r2SCAN gives AlN held in the flat h-BN-type structure with 16.7% cation substitution by boron arranged as complete [0001] columns (Al40B8N48 supercell, cell shape and volume relaxed to zero stress) (remark: not checked against measurements) a total energy relative to the wurtzite structure of 397.3 meV per formula unit. LDA gives vacancy-compensated In-doped ZnO in the layered hexagonal phase, kept flat, with 4.17% In and 2.08% vacancies per cation site (relaxed lattice parameters and positions (zero stress), one Zn45In2O48 SQS, no configurational averaging) (remark: not checked against measurements) a total energy relative to the wurtzite structure of 98.5 meV per formula unit. LDA predicts that layered hexagonal (held flat) AlN with Ca on 16.7% of the cation sites and V on 8.33% of the cation sites (stress-free, one quasi-random Al36Ca8V4N48 cell) (remark: not checked against measurements) has a total energy relative to the wurtzite structure of 172.5 meV per formula unit. r2SCAN+rVV10 gives magnesium and hafnium co-doped AlN, hexagonal BN-like polymorph with planarity enforced, 25% and 25% of cation sites respectively (relaxed lattice parameters and positions (zero stress), one Al24Mg12Hf12N48 SQS, no configurational averaging) (remark: not checked against measurements) a total energy relative to the wurtzite structure of 29.2 meV per formula unit. LDA predicts that layered hexagonal (held flat) Al0.67Sc0.33N with Hf on 12.5% of the cation sites and compensating vacancies on 4.17% of the cation sites (stress-free, one quasi-random Al24Sc16Hf6N48 cell) (remark: not checked against measurements) has a total energy relative to the wurtzite structure of 10.5 meV per formula unit. LDA predicts that vacancy-compensated Y-doped Zn0.67Mg0.33O in the layered hexagonal phase, kept flat, with 4.17% Y and 2.08% vacancies per cation site (relaxed lattice parameters and positions (zero stress), one Zn29Mg16Y2O48 SQS, no configurational averaging) (remark: not checked against measurements) has a total energy relative to the wurtzite structure of 24.8 meV per formula unit. PBEsol gives zinc blende GaN with Ti on 18.8% of the cation sites and compensating vacancies on 6.25% of the cation sites (stress-free, one quasi-random Ga36Ti9N48 cell) (remark: not checked against measurements) a total energy relative to the wurtzite structure of 27.9 meV per formula unit. PBEsol gives rock-salt GaN with 18.8% Ge substitution and 6.25% compensating cation vacancies (both per cation site) (relaxed lattice parameters and positions (zero stress), one Ga36Ge9N48 SQS, no configurational averaging) (remark: the same calculation in r2SCAN+rVV10 missed its lab check) a total energy relative to the wurtzite structure of 636.5 meV per formula unit. r2SCAN gives zinc blende AlN with Mg on 16.7% of the cation sites and Si on 16.7% of the cation sites (stress-free, one quasi-random Al32Mg8Si8N48 cell) (remark: not checked against measurements) a total energy relative to the wurtzite structure of 25.4 meV per formula unit. PBEsol predicts that zincblende GaN with 8.33% Dy cation substitution (relaxed lattice parameters and positions (zero stress), one Ga44Dy4N48 SQS, no configurational averaging) (remark: not checked against measurements) has a total energy relative to the wurtzite structure of 21.6 meV per formula unit. LDA gives zinc-substituted zincblende AlN with a cation-site dopant fraction of 6.25% balanced by vacancies at 2.08% of the nitrogen positions (relaxed lattice parameters and positions (zero stress), one Al45Zn3N47 SQS, no configurational averaging) (remark: not checked against measurements) a total energy relative to the wurtzite structure of 25.6 meV per formula unit. r2SCAN predicts that rock salt GaN with Lu on 16.7% of the cation sites (stress-free, one quasi-random Ga40Lu8N48 cell) (remark: the same calculation in r2SCAN+rVV10 missed its lab check) has a total energy relative to the wurtzite structure of 689.7 meV per formula unit.